Computed values

crystal & symmetry & system & functional & remark & surface energy [J/m2] \\
\hline
(131)-oriented monoclinic Ge$_{3}$Pd$_{5}$ surface & C2/c & - & DFT (r2SCAN) & - & 1.1 \\
(10$\bar{1}$)-oriented monoclinic AsNa surface & P2$_{1}$/c & - & r²SCAN+rVV10 & - & 0.4 \\
YBiW2N6 & R3 & (10-14) surface & DFT (r2SCAN) & - & 1.2 \\
(001)-oriented tetragonal CN$_{4}$Sc$_{5}$ surface & I4/m & - & DFT (r2SCAN) & - & 1.4 \\
(0001)-oriented rhombohedral K$_{6}$Se$_{10}$YZr$_{4}$ surface & R$\bar{3}$m & - & r²SCAN+rVV10 & - & 0.3 \\
(101)-oriented monoclinic Ba$_{6}$Pt$_{5}$Te$_{16}$ surface & C2/m & - & DFT (r2SCAN) & may be polar & 0.4 \\
(111)-oriented orthorhombic Al$_{4}$FeRu surface & F222 & - & DFT (r2SCAN) & - & 1.9 \\
(010)-oriented monoclinic F$_{2}$O$_{4}$Zn$_{5}$ surface & Cm & - & DFT (r2SCAN) & - & 0.9 \\